Simulation summary

* CdBe2Zn2Se5 in R3m: HSE06 volume 21.7 Å³ per atom
* monoclinic SnSi3Ge3C in Cm, No. 8: r²SCAN+SOC volume 19.6 Å³ per atom
* wurtzite BeS in P63mc, No. 186, (11-20) in-plane biaxial strain of +0.75%: r²SCAN volume 14.7 Å³ per atom
* tetragonal Cd4MgTe5 in I-4m2, No. 119: AM05 volume 35.0 Å³ per atom
* rhombohedral IrTi3Ta2 in R-3m, No. 166: HSE06 volume 16.6 Å³ per atom
* SiGe in P-4m2, +3% uniaxial strain along [100]: Tersoff (force field) volume 21.6 Å³ per atom
* trigonal Pt2NbS3Se3 in P3m1, No. 156: r²SCAN+rVV10 volume 20.6 Å³ per atom
* hexagonal ScRbTe2 in P63/mmc, No. 194, (0001) in-plane biaxial strain of +0.8%: PET-OMAD-S (machine-learned potential) volume 33.1 Å³ per atom